Simulation summary

* dissociation of adsorbed (CH3)2NNH2 to adsorbed N(CH3)2 and NH2 on the Ru(0001) surface with CH2CHCHCH2 preadsorbed at a coverage of 2.0 nm⁻², 1.02 nm² cell: harmonic transition-state theory on optB88-vdW//rev-vdW-DF2 (remark: the same calculation in rev-vdW-DF2 missed its lab check on clean surfaces' barriers; any barrier to entering the layer is left out; may be too fast, as any rise to the separated fragments isn't counted) common logarithm of the reaction probability per surface collision from the gas phase at 300 °C, layer blocking not included 0.0